Calculated properties

Calculations on CaGaO [P4/nmm] with BLYP (remark: doubtful: it relaxed to a cell whose proportions differ from the given one's by over 8%) yield a theoretical electronic band gap of 0.00 eV.